- zinc-blende gallium(III) arsenide [F-43m, cubic], W_i defect, charge +2, spin 1, about C3v symmetry, nucleus: As with 4 Ga at 2.38 to 2.47 Å, 5.07 Å from the atom with the most spin, mean of 3 alike: DFT-HSE06 (remark: the isotropic part lacks core polarization; in a test radical the isotropic part was over 25% off the all-electron value) isotropic ⁷⁵As hyperfine coupling a 16.8 MHz, axial ⁷⁵As hyperfine coupling b (A∥ = a + 2b) 3.45 MHz